crystal	space group	theory	result
Y8CuTe4Se3	R-3m	r²SCAN+rVV10	mean Bader basin volume (Y) 16.8 Å³; mean Bader basin volume (Cu) 32.1 Å³; mean Bader basin volume (Te) 39.9 Å³; mean Bader basin volume (Se) 32.3 Å³
SmNiGe2	Cmcm	r2SCAN	mean Bader basin volume (Sm) 18.6 Å³; mean Bader basin volume (Ni) 14.2 Å³; mean Bader basin volume (Ge) 19.8 Å³
Ti3Nb2Sn	Cmmm	r2SCAN	mean Bader basin volume (Ti) 12.5 Å³; mean Bader basin volume (Nb) 21.8 Å³; mean Bader basin volume (Sn) 25.9 Å³
CaZnNiF6	P42nm, #102	r²SCAN+U	mean Bader basin volume (Ca) 11.5 Å³; mean Bader basin volume (Zn) 8.8 Å³; mean Bader basin volume (Ni) 9.0 Å³; mean Bader basin volume (F) 14.2 Å³
AcAgOSe	P4/nmm, #129	r2SCAN	mean Bader basin volume (Ag) 19.8 Å³; mean Bader basin volume (Ac) 23.0 Å³; mean Bader basin volume (O) 14.2 Å³; mean Bader basin volume (Se) 28.6 Å³
Sc4Rh5In	P4/mmm	r2SCAN	mean Bader basin volume (Sc) 10.0 Å³; mean Bader basin volume (Rh) 21.9 Å³; mean Bader basin volume (In) 15.6 Å³
K2HgPdBr6	P21/c, #14	r²SCAN+rVV10	mean Bader basin volume (K) 22.8 Å³; mean Bader basin volume (Hg) 23.2 Å³; mean Bader basin volume (Pd) 17.5 Å³; mean Bader basin volume (Br) 37.2 Å³
CsAsTe2	P21/c, #14	r²SCAN+rVV10	mean Bader basin volume (Cs) 38.7 Å³; mean Bader basin volume (As) 25.3 Å³; mean Bader basin volume (Te) 44.5 Å³